Simulation summary

Formula, Symmetry, Functional, States at the Fermi level [per eV per atom]
Ba-Sr-Ga compound BaSr₂Ga, #63, r²SCAN, 0.27
Sr-Pt-Ag compound Sr₄Pt₂Ag, #166, r²SCAN, 0.60
Sc₆As₃TeS₂, #12, r²SCAN, 0.39
Y-Sn compound YSn₅, #59, r²SCAN, 0.45
Ni-Pd-Pt compound Ni₃Pd₂Pt₃, #12, r²SCAN, 0.75
Ir₃Te₄Se₂, #12, r²SCAN, 0.39
Zr-Pt compound ZrPt₄, #74, r²SCAN, 0.57
Sr-Cu-In compound Sr₃Cu₂In₇, #166, r²SCAN, 0.41
Zr5Fe6Al, Immm, r²SCAN, 0.78
Nb-Ru compound Nb₃Ru, #123, r²SCAN, 0.47
Ba-Ga-Bi compound Ba₆Ga₂Bi, #71, r²SCAN, 0.39
Cs₄AuBr₇ (cesium gold bromide), #12, r2SCAN+rVV10, 0.082
NiTa₈Se₈ (nickel tantalum selenide), #62, r²SCAN, 0.47
Mn3VS8, P63mc, r²SCAN, 0.33
Sc-Ni-Ga compound Sc₃Ni₈Ga, #160, r²SCAN, 0.84
ZrNbSi₂ (zirconium niobium silicide), #26, r²SCAN, 0.45